Simulation summary

A surface O atom (bonded to 3 Al, and to W of the adsorbate; 0.1 Å below the adsorbate-free surface's top heavy atom) beside intact adsorbed W(NtBu)2(NMe2)2 on bare (0001) surface of α-Al2O3 (adsorbed at a surface density of 0.73 × 10¹⁴ per cm²) was studied in r2SCAN+rVV10, where its shortest O–Al bond length equals 1.76 Å, its longest O–Al bond equals 1.89 Å and its distance from surface O to the bonded W atom of the adsorbate equals 2.66 Å.